Q: What does r²SCAN ΔSCF give for N on O's site next to interstitial Li in α-quartz SiO2 (P3221) (charge 0, atom: N with 2 Si at 1.63 Å and 1 Li at 1.93 Å, part of the defect) (remark: such values missed their lab check)?
A: The N 1s BE shift referenced to the nitrogen-on-oxygen defect with charge -1 is 1.50 eV, the initial-state component of the N 1s XPS chemical shift, referenced to nitrogen substituting for oxygen in the -1 charge state is 1.43 eV and the final-state contribution to the N 1s core-level shift relative to N on the O site in charge state -1 is 0.07 eV.

Q: What does r²SCAN ΔSCF give for the Rhᵢ defect in beta-Si₃N₄ (charge -1, atom: N with 3 Si at 1.74 to 1.76 Å and 1 Rh at 2.35 Å, 2.4 Å from the defect) (remark: such values missed their lab check)?
A: The N 1s core-level shift relative to the same site in the perfect crystal is -0.30 eV, the N 1s core-level binding energy shift relative to the average over N sites in the perfect crystal is -0.20 eV, the N 1s BE shift due to initial-state effects, relative to the same lattice site in the pristine bulk is 0.05 eV and the final-state relaxation contribution to the N 1s BE shift from the perfect-lattice value at the same site is -0.35 eV.